Simulation summary

| Compound | Space group | Case | Functional | Remark | Energy of substitution [eV] |
|---|---|---|---|---|---|
| triclinic K$_2$N$_2$O$_5$ | P1 | Se-on-O substitution (site 2 of 5), substitution level 1/20 | optB86b-vdW | doubtful: it includes the strain energy of another functional's geometry | 2.49 |
| monoclinic ordered Ta$_{0.4}$Nb$_{0.6}$Ru | P2/m | Pb-on-Ta substitution, substitution level 1/6 | HSE | doubtful: the cell isn't fully relaxed | 2.17 |
| tetragonal CaLa$_2$Se$_4$ | I$\bar{4}$2d | Cl-on-Se substitution, substitution level 1/16 | r²SCAN | - | 0.34 |
| trigonal AlB$_3$P$_2$As$_2$ | P3m1 | Se-on-P substitution (site 1 of 2), substitution level 1/8 | LDA | doubtful: it includes the strain energy of another functional's geometry | 1.72 |
| rhombohedral ordered ScP$_{0.5}$As$_{0.5}$ | R$\bar{3}$m | Se-on-P substitution, substitution level 1/13 | PET-MAD-S 1.6 (machine-learned potential) | - | -0.77 |
| tetragonal HfZr$_3$CN$_3$ | P4mm | Pb-on-Zr substitution (next to 6 N), substitution level 1/12 | r2SCAN+SOC | - | 7.09 |
| cubic SnS$_2$ | Fd$\bar{3}$m | I-on-S substitution, substitution level 1/32 | N12 | doubtful | 0.58 |
| triclinic In$_2$PbCl$_2$Br$_2$ | P$\bar{1}$ | Ga-on-Pb substitution, substitution level 1/5 | PET-OMAD-S (machine-learned potential) | doubtful: it includes the strain energy of another functional's geometry | 1.10 |
| trigonal ordered In$_{0.75}$Ga$_{0.25}$P$_{0.25}$As$_{0.75}$ | P3m1 | Si-on-As substitution (next to 3 Ga and 1 In), substitution level 1/12 | PET-OMat-S (machine-learned potential) | - | 1.09 |
| tetragonal Hf$_4$ZnGa | P4/mcc | Tl-on-Ga substitution, substitution level 1/4 | vdW-DF3-opt1 | doubtful: it includes the strain energy of another functional's geometry | 1.91 |
| trigonal Cd$_2$ZnSe$_3$ | P3m1 | Ag-on-Cd substitution (site 2 of 2), substitution level 1/8 | MACE-MPA-0 (machine-learned potential) | - | 1.11 |
| LiNbO2 | P63/mmc | Sb substituting for Nb, 1 in 8 | MACE-MPA-0 (machine-learned potential) | - | 4.89 |